Simulation summary

Formula & Space group & System & Functional & Remark & Result \\
\hline
NaNdFeWO$_{6}$ & P2$_{1}$ & - & HSE06 & - & volume 12.1 Å³ per atom \\
Sc20Si4NS16 & P-4 & no spin & r2SCAN & - & volume 18.3 Å³ per atom \\
CuAuSn & P6$_{3}$/mmc & (10$\bar{1}$1) face & r2SCAN & perhaps lowered by a distortion & surface energy 0.03 J/m² \\
SnGeSi2 & I-42d & - & r2SCAN & - & bulk modulus 73 GPa \\